At the PBEsol ΔSCF on r2SCAN+rVV10 geometries level, a Ru atom (in a molecule with no bond to the surface; bonded to 10 C) of intact adsorbed (2,4-dimethylpentadienyl)(ethylcyclopentadienyl)ruthenium on (0001) face of beta-Si3N4 bearing 6.0 NH2 and 6.0 NH species per square nanometre (at a coverage of 0.67/nm²) (remark: its lab check passed, but had no case like this; its calibration, in a metal, may not carry over; less sure for a transition metal in a compound) shows a Ru 3d5/2 core-level binding energy (CLBE, from the surface's pre-adsorption vacuum level, aligned to one measured peak) of 284.91 eV.

At the RPBE ΔSCF on r2SCAN+rVV10 geometries level, a surface Ru atom (bonded to 9 Ru, and to N of the adsorbate; 1.1 Å below the adsorbate-free surface's top heavy atom; one of 2 alike) beside intact adsorbed Mo(NtBu)2(NMe2)2 on Ru(0001)-p(2×2)-O (θ = 1/4, hcp sites) (at a coverage of 0.57/nm²) (remark: its lab check passed, but had no case like this) shows a Ru 3d5/2 BE (vs. E_F, one-point calibration to experiment) of 279.71 eV and a Ru 3d5/2 BE shift from the substrate signal of -0.29 eV.